DFT results

## Ca₂ZnNAs in No. 11
DFT-r2SCAN results
formation energy: -1.06 eV/atom

## SrNiGa3 in I4mm, Si substituting for Ga (6-fold site), 6.67% Si
DFT-PBEsol results
density of states within about 0.4 eV of the Fermi level: 0.486 states/eV per atom

## dicalcium plumbide (100) in No. 62, slab thickness = 14.7 Å
DFT-HSE06 results
ionization potential: 2.82 eV

## Ba₂PI (11-20) in No. 166, slab thickness = 7.0 Å
DFT-r2SCAN results
ionization potential: 2.94 eV

## HfSeTe in No. 156, Br_Se defect (site 1 of 4), sublattice concentration 1/16
HSE06+D3(BJ) results
substitution energy: 0.25 eV

## HfTiN2 in P63/mmc
PET-OMAD-S (machine-learned potential) results
volume: 10.4 Å³/atom

## NbMo₃S₄Se₄ in No. 187, Sb_Mo defect (next to 3 S and 3 Se), 8.33% Sb doping
HSE06+D3(BJ) results
density of states within about 0.4 eV of the Fermi level: 0.219 states/eV per atom

## Ga₂SSe₂ (010) in No. 8, slab thickness = 11.3 Å
optPBE-vdW results
electron affinity: 4.36 eV

## Ti₃Pt₄Si₄ in No. 12, neutral V_Ti defect (14-fold site), supercell size: 33 atoms
DFT-r2SCAN results
density of states within about 0.4 eV of the Fermi level: 0.417 states/eV per atom

## ordered Ta₀.₅Nb₂.₅Ir in No. 115, Hf_Nb defect (site 2 of 2), sublattice concentration 1/20
DFT-r2SCAN results
lattice constant a: 5.148 Å
lattice constant c: 5.170 Å
mean distance from the doped site to its 14 nearest neighbours: 3.011 Å
change in volume per atom: 0.440 %

## ordered Ba₁.₅Ca₀.₅GeO₄ in No. 164, H_O defect (2-fold site), sublattice concentration 1/16
DD-r2SCANH results
calculated widest gap near the Fermi level: 3.900 eV
calculated gap between filled and empty levels: 2.907 eV
net spin moment of the cell: 1 μB
largest spin moment on one atom: 0.250 μB

## zinc-blende beryllium polonide (110) in No. 216, slab thickness = 12.3 Å
LAK results
remark: doubtful: it includes the strain energy of another functional's geometry
surface energy: 0.34 J/m2